First-principles data

When the (100) face of AlNi2O4 (Fd-3m, cubic) is calculated with DFT-r2SCAN, the r²SCAN adsorption energy E_ads of molecularly adsorbed H2 is -0.11 eV.
We ran DFT-HSE06 on La8Sc7CrO24 (P-1) and found that its theoretical energy gap is 4.99 eV.
When Ga2BeS4 (I-4, tetragonal) is calculated with DFT-PBEsol, the V/N is 18.7 Å^3/atom.
When HoKTe2 (R-3m, rhombohedral) is calculated with r2SCAN+rVV10 (remark: 4f levels left out), the theoretical energy gap is 1.57 eV.
When the (100) face of Al2Nb3 (P4/mbm, tetragonal) is calculated with learned potential, on a structure that it relaxed and DFT didn't, the MLIP adsorption energy of CO at the MLIP-relaxed geometry, without DFT relaxation is -2.50 eV.
When SnZn7Cu16Si8S32 (Cm, monoclinic) is calculated with r2SCANh, the heat of formation is -0.69 eV per atom.
When the (001) face of Pt5Ca6 (Immm, orthorhombic) is calculated with DFT-r2SCAN, the work function Φ is 2.59 eV.
We ran DFT-HSE06 on Na2PdBr6 (P21/c) and found that its theoretical minimum direct band gap is 1.87 eV.
When Tb2C2Te (C2/c, monoclinic) is calculated with DFT-r2SCAN, the heat of formation is -0.94 eV per atom.
When W2VO6 (P4_2/mnm, tetragonal) is calculated with DFT-r2SCAN, the maximum local magnetic moment is 1.51 μB, the volume magnetization μ0M is 0.00 T, the magnitude of the spin polarization at the Fermi level is 0.00 % and the FM stabilisation energy against the most favourable competing order is -32 meV per magnetic atom.
When GaGeO2 (R-3m, rhombohedral) is calculated with DFT-r2SCAN, the shear modulus is 76 GPa and the elastic modulus (E) is 196 GPa.
We ran DFT-r2SCAN on the (100) surface of Zr6Cu7Zn16 (Fm-3m) (remark: on (100), next to Cu and Zr) and found that its dissociative chemisorption energy of NH3 with fragments on neighbouring sites at the r²SCAN level is -1.82 eV.
We ran DFT-r2SCAN on In8IrP7F48 (P-1, triclinic) (remark: the magnetic order is undecided) and found that its maximum local magnetic moment is 0.69 μB, its volume magnetization μ0M is 0.02 T and its FM stabilisation energy against the most favourable competing order is 0.0 meV per magnetic atom.
We ran r2SCAN+D4 on SbAsTeSe2 (R3m, rhombohedral) and found that its D_calc is 5.93 g cm⁻³ and its energy relative to competing phases is 9 meV per atom.
We ran the study of a defect (r2SCAN, against HSE06's band edges) on Se_i in ScSe2 (C2/m, monoclinic) and found that its defect formation enthalpy at mid-gap EF under the growth conditions most favourable to the defect is 1.38 eV and its midgap interstitial formation energy E_form relative to the elemental phase is 1.38 eV.
When rocksalt rubidium bromide (Fm-3m, cubic) is calculated with G₀W₀@r2SCAN, the theoretical Eg (G0W0) is 7.40 eV. When it is measured, the band gap is 7.4 eV (rocksalt).